Simulation summary

Within SevenNet-l3i5 (machine-learned potential), WSiC2 (P3m1) (ordered, space group P3m1, 38% unlike pairs) is found to have a highest zone-centre vibration of the computed cell of 864.3 cm⁻¹ and an energy relative to the P63mc order of -20.87 meV/atom. Within SevenNet-0 (machine-learned potential), rock salt titanium(II) sulfide is found to have a highest zone-centre vibration of the computed cell of 304.3 cm⁻¹. Within MACE-MPA-0+D3(BJ) (machine-learned potential), ZnAg2SiSe4 (C2) (C2 ordering) is found to have a highest zone-centre vibration of the computed cell of 433.0 cm⁻¹ and an energy relative to the I-4 order of 100.3 meV/atom. Within LDA, TiSiO4 (titanium orthosilicate) (F-43m) is found to have a highest zone-centre vibration of the computed cell of 1163 cm⁻¹. InTl2SbS4 (P-42m) was studied in PET-OMAD-S (machine-learned potential), where its highest zone-centre vibration of the computed cell equals 339.6 cm⁻¹ and its energy relative to the I-42m order equals 0.540 meV/atom. FeSbO4 (iron(III) antimonate) (Cmmm) (uniaxial ε_[010] = +2.4%, ε_⊥ = 0) was studied in r2SCAN, where its highest zone-centre vibration of the computed cell equals 736.0 cm⁻¹, its largest spin moment on one atom equals 3.940 μB, its energy relative to the unstrained cell equals 5.442 meV/atom and its uniaxial stress, positive in tension equals 6.239 GPa. ordered PbS0.25Se0.75 (I4/mmm) was studied in PET-OMAD-S (machine-learned potential), where its highest zone-centre vibration of the computed cell equals 182.3 cm⁻¹ and its energy relative to the Pmm2 order equals 0.022 meV/atom. AlScLa2O6 (P4/mbm) was studied in SevenNet-l3i5 (machine-learned potential), where its highest zone-centre vibration of the computed cell equals 722.5 cm⁻¹ and its energy relative to the I4/m order equals 9.037 meV/atom. Within PET-OMat-S+D3(BJ) (machine-learned potential), Cs2AgAuI3Cl3 (Amm2) (Amm2 order with 67% unlike pairs) is found to have a highest zone-centre vibration of the computed cell of 312.4 cm⁻¹ and an energy relative to the Fmm2 order of -5.515 meV/atom. Within r2SCAN, cubic rubidium nickel fluoride is found to have a highest zone-centre vibration of the computed cell of 490.9 cm⁻¹ and a largest spin moment on one atom of 1.714 μB. VBe3O4 (Pm-3m) was studied in CHGNet 0.3.0 (machine-learned potential), where its highest zone-centre vibration of the computed cell equals 822.0 cm⁻¹. A sheet of ZnO was studied in PBEsol, where its highest zone-centre vibration of the computed cell equals 568.5 cm⁻¹.